First-principles data

amorphous In-Ga-Zn-O (In:Ga:Zn = 2:3:1), O atom (bonded to 1 In and 2 Ga; 2.88 Å from the defect) at an O vacancy (charge 0; the missing O was bonded to 2 Ga and 1 Zn; nearest metals Ga at 1.6 Å, Ga at 1.7 Å, Zn at 2.7 Å, Ga at 3.4 Å and Zn at 3.5 Å) by HSE06 on r²SCAN geometries (remark: such values missed their lab check; a learned potential made the glass) => ¹⁷O quadrupole coupling C_Q (eQV_zz/h) 3.76 MHz
C (carbon) (Fd-3m, No. 227), O_C–O_C, charge -1, spin 1/2, about Cs symmetry, nucleus: O with 2 C at 1.37 Å, part of the defect, 2.61 Å from the atom with the most spin by DD-PBE0 on HSE06 geometries => isotropic ¹⁷O HFCC 7.41 MHz, ¹⁷O dipolar hyperfine coupling T (A∥ = a_iso + 2T) -5.78 MHz, nuclear quadrupole coupling constant of ¹⁷O -13.5 MHz, integrated spin magnetization in the atom's Voronoi volume 0.026 electrons
amorphous In-Ga-Zn-O (In:Ga:Zn = 1:2:1), O atom (neighbours Ga at 1.83 Å (which has 4 O), Ga at 1.86 Å (4 O), In at 2.14 Å (6 O)), defect-free, melt-quenched sample 6, broadened by 1 eV, energy scale aligned to the experimental peak of ZnO by LAK with a full core hole on r²SCAN geometries (remark: such values missed their lab check; a learned potential made the glass) => oxygen K-edge photoabsorption onset (defined by σ reaching 0.25 Mb) 532.32 eV, E_centroid (O K-edge XAS, 528–548 eV) 538.78 eV, photon energy of the 1st of 2 absorption maxima at the oxygen K edge 535.9 eV, energy of the 2nd of 2 peaks in the O K-edge XANES 538.3 eV
a single Os adatom on Pt(100) by r²SCAN+rVV10 (remark: this method missed its lab check on barriers; the adatom is metastable, as it's lower once it enters or rearranges the surface) => lowest hopping diffusion barrier 1.611 eV, adatom–surface atom exchange barrier, Eex 0.181 eV
M-phase (P21/c) Hf₀.₅Zr₀.₅O₂ (110) film with 8 layers of metal ions and vacuum on both sides, Hf/Zr alternating plane by plane, after adsorption of 3 NH₃ per side per 38 Å² cell by r²SCAN+rVV10 (remark: not checked against measurements; rough) => triplet–singlet energy difference (positive when the singlet is lower) 4.6 eV
low quartz (silicon(IV) oxide), Mg_Si–Naᵢ, charge 0, spin 1/2, about C1 symmetry, nucleus: Na with 6 O at 2.19 to 2.46 Å, part of the defect, 2.46 Å from the atom with the most spin by HSE06 (remark: the isotropic part lacks core polarization) => ²³Na Fermi contact term -2.67 MHz, anisotropic ²³Na hyperfine constant b (A∥ = a + 2b) 0.62 MHz
Zn2SnO4 (P4122) with W on 25% of the Sn sites (3.1×10²¹ cm⁻³), periodic array of neutral dopants, at the undoped r2SCAN lattice, no spin-orbit coupling by LAK on r²SCAN geometries (remark: not checked against measurements; dopant states pin the Fermi level, so the carrier count is an estimate) => VBM shift upon doping, with host-core alignment -0.028 eV, VBM spectral weight 96 %, fraction of the valence band edge state on tungsten 0.4 %, minority-minus-majority spin splitting of the valence band maximum (VBM) 0.026 eV, conduction-band shift ΔEc relative to the undoped crystal, aligned at the host cores 0.275 eV, Bloch spectral weight of the CB edge 62 %
Ta₂N (tantalum heminitride) (P-31m, No. 162), antimony diffusing by the vacancy mechanism, substitutional on the Ta site, paired with V_Ta by r²SCAN => Bader charge on Sb at the saddle point -0.02 e, m_Sb at the TS 0 μB, V_rel (saddle point) 4.4 Å3, shortest Sb–N separation in the transition-state geometry 2.25 Å, shortest Sb–Ta separation in the transition-state geometry 2.82 Å
H₂O₂* → OOH* + H* on Mo(110) already carrying 1.7 × 10¹⁴ C₆H₆/cm², A = 1.75 nm² by r²SCAN+rVV10//rev-vdW-DF2 (remark: the same calculation in rev-vdW-DF2 missed its lab check on clean surfaces' barriers; only an estimate, as no saddle converged; a reactant or product has no intact minimum; the clean surface's cell may differ in width; the clean surface's value is doubtful) => TS energy shift, covered minus clean surface, gas-referenced 0.17 eV
substitutional Zr at a top-layer Si site of the Si-terminated Mo₃Si(110) surface by RPBE on rescaled rev-vdW-DF2 geometries (remark: the same calculation in rev-vdW-DF2 missed its lab check on pure metals) => E_sub (Zr replacing Si, solid Zr and Si as references) 1.39 eV, segregation energy E_seg with respect to the same type of site at a depth of 3.2 Å (negative if this site is favoured) -0.83 eV
bixbyite diindium trioxide (Ia-3, No. 206), Ru_In, 6-fold O-coordinated In site, mean distance 2.18 Å, total magnetic moment 2 μB for q = +1 and 1 μB for q = 0 by r²SCAN (remark: a real capture probably passes through an excited state; one charge would lose its carrier to a band; such barriers missed their lab check, and real ones can be far lower) => classical activation energy for electron capture at charge +1, from the CC diagram 0.34 eV
Si₀.₅Ge₀.₅(100) with each dimer bearing OH at its Si end and H at its Ge end, on alternating sides from dimer to dimer along the row, band of the torsion of CH3 bonded to N (mixed with the skeletal bend at Hf bonded to three N and O; 2 modes per cell) at the reacting site after the step O-H* + Hf(NMe2)4 → O-Hf(NMe2)3* + HNMe2, simulation cell of 1.2 nm² by r²SCAN+rVV10 (remark: not checked against measurements; one random arrangement of the alloy; the product may have lower forms) => out-of-plane IR intensity per cell 1.4 km/mol
titanium-doped Hf₀.₅Zr₀.₅O₂ in the polar Pca2_1 phase, Ti on 12.5% of cation sites, (111) film, +2% biaxial strain, one Hf₁₄Zr₁₄Ti₄O₆₄ SQS, lowest-barrier unconstrained switching path found, 32 f.u. by r²SCAN (remark: not checked against measurements) => energy barrier for polarization reversal 21.9 meV per formula unit
TaSi₂ (tantalum disilicide) (P6₂22, No. 180), cadmium diffusing by the vacancy mechanism, substitutional on the Si site, paired with V_Si by r²SCAN (remark: not checked against measurements) => solute–vacancy binding energy (positive = attractive) 0.17 eV
C adsorbed on Al-terminated Al₃Ti(110), C areal density 1.4 nm⁻², minimum-energy site by r²SCAN+rVV10 on rescaled rev-vdW-DF2 geometries (remark: the same calculation in rev-vdW-DF2 missed its lab check on pure metals) => C adsorption energy relative to gas-phase CH₄ − 2 H₂ (negative = exothermic) 2.39 eV
clean MgO(100) surface, ordered monolayer of the thiol C4H10S (R-SH → RS* + H*, R = butyl, H* on a surface anion) by r²SCAN+rVV10 on rev-vdW-DF2 geometries (remark: this kind of calculation missed its lab check; at one density or more, protons moved, so the layer isn't quite the equation's product) => most stable coverage by energy per molecule (among 3.25, 3.79 and 4.55) 3.25 molecules/nm²
CoCp2 adsorbed on Co/Si-terminated CoSi(100) precovered with 2.6 N(CH3)2 per nm², 1.56 nm² cell by optB88-vdW//rev-vdW-DF2 (remark: the same calculation in rev-vdW-DF2 missed its lab check on clean surfaces) => surface binding energy of the adsorbate, Eb (negative if bound) -1.09 eV, E_ads − E_ads(clean surface), positive if weaker 0.31 eV
HfCp2Cl2 adsorbed on bare RuO2(110), coverage 0.85 per nm², intact by r²SCAN+rVV10 (remark: partly dissociated, with a bond stretched by over 18%; the slab's magnetism is unchecked; the slab's magnetism is probably much exaggerated; at best metastable, as a reacted form is lower in r2SCAN+rVV10) => surface deformation energy 1.46 eV, ΔE_def of the adsorbate 5.76 eV, adsorbate-surface interaction energy relative to the deformed fragments -9.69 eV, ΔEc,nl on adsorption (nonlocal dispersion term) -1.03 eV
transition state of the gas-phase abstraction Ti(CH3)2Cp2 + CH3 → Ti(CH2)(CH3)Cp2 + CH4, S = 1/2 pathway by ωB97X-D3(BJ) => magnitude of the imaginary vibrational frequency 1661 cm^-1, Hirshfeld fragment charge (first reactant) 0.02 e, sum of atomic spin populations over the first reactant 0.48
InAl3As4 (P-43m), interstitial Fe, an ordered alloy, in the growth that favours it most, with chemical potentials relative to the elements of 0 eV for Fe by r²SCAN with HSE06 band edges (remark: a lower state may be missing; an unsure finite-size correction; not checked against measurements) => charge-state +3 formation energy (EF at the VB maximum) 0.68 eV
zircon-type hafnium(IV) silicate, Fe_Si by HSE06 (remark: a charge may not be stable; a further charge may be stable; this method missed its lab check) => maximum stable charge state, q_max 2 e
the reactant complex of the gas-phase oxidative addition Ru(tmm)(CO)2 + H2S → RuH(tmm)(SH)(CO)2, singlet; tmm: trimethylenemethane by PW6B95-D3(BJ)//ωB97X-D3(BJ) (remark: not checked against measurements) => enthalpy relative to the separated reactants at 298 K -100.0 kJ/mol
Si(100)-(2×1), with one H on each dimer atom, reaction Si-H* + Mn(EtCp)2 → Si-Mn(EtCp)* + EtCpH (ligand exchange on a hydrogen-ended surface), 1.18 nm² cell by RPBE//r²SCAN+rVV10 (remark: not checked against measurements; a higher saddle may lie on the way; a spin crossing wasn't calculated; its electronic state is in doubt; the path was followed in a higher electronic state; the saddle covers only a later part of the step; the saddle covers only part of the step) => reverse activation energy from the adsorbed products 1.22 eV
amorphous InGaZnO4 with 6.9 OH per nm², band of the rock of CH3 bonded to C (the highest in wavenumber of 4 such; one mode per cell) at the reacting site before the step O-AlMe(OiPr)* + H2O → O-Al(OH)(OiPr)* + CH4 (earlier: AlMe2(OiPr) monomer binds at O-H and loses Me as CH4), 1.2 nm² cell by r²SCAN+rVV10 (remark: not checked against measurements; one small patch, and a learned potential made the glass) => out-of-plane IR intensity per cell 0.1 km/mol